First-principles data

Crystal  Space group  Theory  Result
ZrAl$_2$Pb  Pmm2  r2SCAN+rVV10  DOS near E$_F$ (about ±0.2 eV) 0.416 states/eV per atom
MoTiN$_2$  P4/mmm  rev-vdW-DF2  DOS near E$_F$ (about ±0.2 eV) 0.595 states/eV per atom; Fermi velocity averaged over the Fermi surface 5.421 10⁵ m/s; Hill shear modulus 122.7 GPa; Young's modulus (Voigt–Reuss–Hill average) 325.3 GPa; C$_{11}$ 454.6 GPa; C$_{12}$ 332.7 GPa